First-principles data

Ti3NbC (C2/m) by r2SCAN (remark: metallic, and in good metals electrons carry most of the heat) => bulk over shear modulus 2.54, longitudinal sound speed 6.50 km/s, transverse sound speed 3.30 km/s, mean sound speed 3.70 km/s, Debye temperature 447 K, minimum lattice thermal conductivity 1.2 W/(m K)
RhPdAuBi (F-43m) by r2SCAN => reflectance (450 nm) 48 %, reflectance (550 nm) 51 %, reflectance (633 nm) 56 %, reflectance (650 nm) 56 %
Ba3CeTe7 (Imm2) by r2SCAN+rVV10 => mean Bader charge (Ba) 1.40 e, mean Bader charge (Ce) 1.69 e, mean Bader charge (Te) -0.84 e
ScZr5Rh6 (Cmmm) by r2SCAN => permittivity at 633 nm (ε1) -2.2, permittivity at 633 nm (ε2) 11
MgCoIn2 (Imm2) by r2SCAN => mean Bader charge (Mg) 1.40 e, mean Bader charge (Co) -0.85 e, mean Bader charge (In) -0.28 e
CaMgNi (P-62m) by r2SCAN => reflectance (450 nm) 67 %, reflectance (550 nm) 67 %, reflectance (633 nm) 66 %, reflectance (650 nm) 66 %
Sr3Au4Zn2In2 (P-3m1) by r2SCAN => interband ε2 (0.5 eV) 71, interband ε2 (0.75 eV) 43, interband ε2 (1 eV) 19, interband ε2 (1.25 eV) 14, interband ε2 (1.5 eV) 15, interband ε2 (2 eV) 13
KMn2O4 (P-1) by r2SCAN+U => hole mass (at 11° from b) 1.2 m_e, hole mass (at 12° from the normal to the bc plane) 2.8 m_e
CsAcMnSe3 (Cmcm) by r2SCAN with spin–orbit coupling => magnetic anisotropy constant 0.087 MJ/m³, magnetic anisotropy energy 0.11 meV per magnetic atom
RbTlNbBr6 (C2/c) by r2SCAN+rVV10 => energy above hull 83 meV/atom, cohesive energy 3.30 eV/atom, density 4.30 g/cm³, formation energy with spin-orbit coupling -1.181 eV/atom
CuNiMn4Se8 (F-43m) by r2SCAN => bulk modulus 69 GPa
MnWO3 (R-3) by r2SCAN+U => volume 11.8 Å³/atom
YBiWO6 (P-31c) by r2SCAN => electron effective mass 0.82 m_e
K2Mn3Cl8 (R-3m) by HSE06 => sizes of the largest moments within atomic spheres (Mn) 4.51 μB
Y4ScRu5 (P4/mmm) by r2SCAN => mean Bader charge (Y) 1.49 e, mean Bader charge (Sc) 1.51 e, mean Bader charge (Ru) -1.49 e
Y3Te2S (C2/m) by r2SCAN+rVV10 => plasma frequency 2.68 eV, rms Fermi velocity 4.47 ×10⁵ m/s, resistivity times mean free path 33.2 ×10⁻¹⁶ Ω m², lowest plasma frequency 1.56 eV, highest plasma frequency 3.20 eV, resistivity times mean free path along best axis 24.5 ×10⁻¹⁶ Ω m²